With CCSD(T)//ωB97X-D3(BJ), we obtain for the gas-phase dissociative electron attachment e⁻ + Mo(O)Et → MoEt + O⁻ (remark: not checked against measurements; some of this molecule's thresholds have a large triples correction) a thermochemical threshold energy at 0 K of 4.82 eV.
Calculations on the reaction Si2H6* + F* → SiH3SiH2* + HF* on Si-terminated TaSi2(10-12) with harmonic transition-state theory on rev-vdW-DF2 (remark: this method missed its lab check on barriers; a lower path, on which other bonds change too, may exist; a much lower path may exist) yield a log10 of the backward rate constant in s⁻¹ (300 °C, per site at unit coverages) of 1.1.
With ωB97M-V//r²SCAN+rVV10, we obtain for Mo(CO)6 adsorbed on a full inhibitor layer of methanesulfonic acid (bound by MeSO3H + OH* → CH3SO3* + H2O; 3.6 per nm²), less one molecule per cell, on amorphous Al2O3 with 7.2×10¹⁴ OH/cm² (A = 1.11 nm² per cell) (remark: not checked against measurements; one patch of a glass that a learned potential made; the slab has a lower form) a molecular adsorption energy (negative if bound) of -0.83 eV.
With HSE06 on r²SCAN geometries, we obtain for an added Sn atom in a-Al2O3 (q = +4, EF = Eg/2 above the VBM, average of the lowest-energy sites of all cells) (remark: not checked against measurements; a learned potential made the glass) a solution energy (against a free Sn atom) of 0.28 eV.
Calculations on Zr_i migration in monoclinic HfO2 (P21/c) (path: the lowest for long-range travel along one line, charge +4) with HSE (remark: a rival form or path lies close; not checked against measurements) yield a lowest principal value of the saddle's elastic dipole less the ground state's orientation average (positive if it expands the crystal) of -5.5 eV, a middle principal value of the saddle's elastic dipole less the ground state's orientation average (positive if it expands the crystal) of 7.2 eV and a highest principal value of the saddle's elastic dipole less the ground state's orientation average (positive if it expands the crystal) of 14.0 eV.
Calculations on the reaction O-TaCl4* + H2O → O-TaCl3(OH)* + HCl (co-reactant's ligand exchange; following O-H* + TaCl5 → O-TaCl4* + HCl; the grafted Ta is bonded to one O and one OH of the surface) on α-cristobalite SiO2(101) with 4.9 single silanols per nm² (1.63 nm² cell) with r²SCAN+rVV10 (remark: not checked against measurements) yield an adsorption energy before reaction (negative if bound) of -1.23 eV, a reaction energy (from the separated reactants to the separated products) of 0.07 eV, a reaction energy (from the separated reactants to the separated products, at the best site found) of -0.15 eV, a reaction energy (from the separated reactants to the adsorbed products, before desorption) of -0.37 eV and a desorption energy of the gaseous product of 0.44 eV.
Calculations on Sn on Y's site in cubic Y2O3 (Ia-3) (in its lowest form at each charge) with HSE (remark: not checked against measurements) yield a change in formation energy at a hydrostatic volume change of -1.5% (charge +1, Fermi level at the valence band top) of -114 meV, a change in formation energy at a hydrostatic volume change of +1.5% (charge +1, Fermi level at the valence band top) of 109 meV, a change in formation energy at -2% biaxial strain in the (001) plane in the most favourable orientation (charge +1, Fermi level at the valence band top) of -122 meV, a change in formation energy at +2% biaxial strain in the (001) plane in the most favourable orientation (charge +1, Fermi level at the valence band top) of 205 meV, a change in formation energy at -1% strain under uniaxial stress along [110] in the most favourable orientation (charge +1, Fermi level at the valence band top) of -35 meV and a change in formation energy at +1% strain under uniaxial stress along [110] in the most favourable orientation (charge +1, Fermi level at the valence band top) of 28 meV.
With harmonic transition-state theory on r²SCAN+rVV10//rev-vdW-DF2, we obtain for the reaction AlH3(N(CH3)3)* → AlH2(N(CH3)3)* + H* on Al/Rh-terminated RhAl(110) (remark: the same calculation in rev-vdW-DF2 missed its lab check on barriers; it probably has a faster way to split) a log10 of the forward rate constant in s⁻¹ (200 °C) of 12.9, a log10 of the forward rate constant in s⁻¹ (300 °C) of 12.9, a log10 of the forward rate constant in s⁻¹ (400 °C) of 13.0, a log10 of the backward rate constant in s⁻¹ (300 °C, per site at unit coverages) of 12.5 and a log10 of the reaction probability per collision from the gas (300 °C) of 0.0.